Simulation summary

rhombohedral BiSbTe₃ (R3m, rhombohedral), isolated sheet, 1 layer / PBE+D3 / formation energy -0.11 eV/atom
tetragonal RuCuAl₂ (P4/mmm, tetragonal) / DFT-PBEsol (remark: doubtful: it includes the strain energy of another functional's geometry) / formation energy -0.50 eV/atom
tetragonal Fe₂PCl (P4mm, tetragonal) / r²SCAN+rVV10 (remark: doubtful) / formation energy 0.12 eV/atom
Fe3Co3IrIn (Pmmm) / SevenNet-l3i5 (machine-learned potential) / formation energy 0.02 eV/atom
In2CTe (R3m) / DFT (LDA) (remark: doubtful: it includes the strain energy of another functional's geometry) / formation energy 0.53 eV/atom
rhombohedral YAlO₃ (yttrium orthoaluminate) (R-3c, rhombohedral) / DFT-PBEsol / formation energy -3.39 eV/atom [lab value: YAlO3 (perovskite, Pnma): formation enthalpy -1813.4 kJ/mol (298 K)]
tetragonal Zn₄TeSe₂S (P-42m, tetragonal) / PBEsol+D3(BJ) / formation energy -0.56 eV/atom
MgZnAl4O8 (F-43m) / revPBE+D3 (remark: doubtful: it includes the strain energy of another functional's geometry) / formation energy -2.86 eV/atom
monoclinic Y₃LuO₃S₃ (Pm, monoclinic) / MACE-MPA-0 (machine-learned potential) / formation energy -2.85 eV/atom
In3AlGa2P5As (P1) / DFT (LDA) (remark: doubtful: it includes the strain energy of another functional's geometry) / formation energy -0.30 eV/atom
orthorhombic CoPtSi₂ (Pmc2₁, orthorhombic) / DFT-PBEsol / formation energy -0.73 eV/atom
W2Mo5 (R-3m) / PET-MAD-S 1.6 (machine-learned potential) / formation energy 0.00 eV/atom
tetragonal Ga₃SbS₄ (I4/mmm, tetragonal) / DFT (LDA) (remark: doubtful: it includes the strain energy of another functional's geometry) / formation energy -0.42 eV/atom
trigonal ordered Mg₀.₅Zn₀.₅O (P3m1, trigonal) / SevenNet-0+D3(BJ) (machine-learned potential) / formation energy -2.12 eV/atom
Zn3CdS4 (P-43m) / DFT-PBE / formation energy -0.77 eV/atom
PbSb2O6-type CaSb2O6 (P-31m) / r²SCAN+D3(BJ) / formation energy -2.18 eV/atom
GeSiN2O (P21) / DFT (r2SCAN) (remark: doubtful: it includes the strain energy of another functional's geometry) / formation energy -1.26 eV/atom
hexagonal Na₃AgC₂O₆ (P-6m2, hexagonal) / MACE-MPA-0+D3(BJ) (machine-learned potential) / formation energy -1.65 eV/atom
orthorhombic W₃Ge₂Si₄ (Fmm2, orthorhombic) / PET-OMAD-S (machine-learned potential) / formation energy -0.29 eV/atom
SnSiO4 (I41/amd) / MACE-MPA-0 (machine-learned potential) / formation energy -2.23 eV/atom
trigonal NiAuSn₂ (P-3m1, trigonal) / DFT-PBE / formation energy -0.23 eV/atom
rhombohedral ZrNCl (zirconium nitride chloride) (R-3m, rhombohedral) / SevenNet-0+D3(BJ) (machine-learned potential) / formation energy -1.92 eV/atom
triclinic Al₅InP₂As₃Sb (P1, triclinic) / DFT (r2SCAN) / formation energy -0.54 eV/atom
cubic K₂AgInCl₆ (Fm-3m, cubic) / DFT-PBEsol / formation energy -1.36 eV/atom